DFT results

gas-phase reaction CuI + HN(CH3)2 → Cu(N(CH3)2) + HI
functional: collision-limit rate theory on ωB97M-V//ωB97X-D3(BJ)
remark: this method missed its lab check on rates; no saddle was found, and the real rate may be far lower; the pair may be trapped as a complex
log10 of an upper bound on the fraction of collisions that lead to reaction at 100 °C in the high-pressure limit: -27.3
log10 of an upper bound on the fraction of collisions that lead to reaction at 200 °C in the high-pressure limit: -21.6
log10 of an upper bound on the fraction of collisions that lead to reaction at 300 °C in the high-pressure limit: -17.8
log10 of an upper bound on the fraction of collisions that lead to reaction at 400 °C in the high-pressure limit: -15.2

vapor-phase ligand metathesis of Zr(CH3)3Cl with Al(CH3)3 giving Zr(CH3)4 and Al(CH3)2Cl
functional: collision-limit rate theory on ωB97M-V//ωB97X-D3(BJ)
remark: not checked against measurements; no saddle was found, and the real rate may be far lower
log10 of an upper bound on the fraction of collisions that lead to reaction at 100 °C in the high-pressure limit: -5.4
log10 of an upper bound on the fraction of collisions that lead to reaction at 200 °C in the high-pressure limit: -4.1
log10 of an upper bound on the fraction of collisions that lead to reaction at 300 °C in the high-pressure limit: -3.3
log10 of an upper bound on the fraction of collisions that lead to reaction at 400 °C in the high-pressure limit: -2.7

gas-phase reaction Hf(NH2)3Cl + NH3 → Hf(NH2)4 + HCl
functional: collision-limit rate theory on ωB97M-V//ωB97X-D3(BJ)
remark: this method missed its lab check on rates; no saddle was found, and the real rate may be far lower
log10 of an upper bound on the fraction of collisions that lead to reaction at 100 °C in the high-pressure limit: -15.1
log10 of an upper bound on the fraction of collisions that lead to reaction at 200 °C in the high-pressure limit: -11.8
log10 of an upper bound on the fraction of collisions that lead to reaction at 300 °C in the high-pressure limit: -9.7
log10 of an upper bound on the fraction of collisions that lead to reaction at 400 °C in the high-pressure limit: -8.2

gas-phase ligand exchange AlH(CH3CH(CH3)O)(CH3) + AlH3 → AlH2(CH3CH(CH3)O) + AlH2(CH3)
functional: ωB97M-V//ωB97X-D3(BJ)
remark: not checked against measurements; no saddle was found, and the real rate may be far lower; the pair may be trapped as a complex
log10 of an upper bound on the fraction of collisions that lead to reaction at 100 °C in the high-pressure limit: -0.1
log10 of an upper bound on the fraction of collisions that lead to reaction at 200 °C in the high-pressure limit: -0.1